DFT results

the reaction BH3* + F* → BH2* + HF* on Mo(110) by rev-vdW-DF2 (remark: not checked against measurements) => reaction energy for separately adsorbed reactants and products 1.48 eV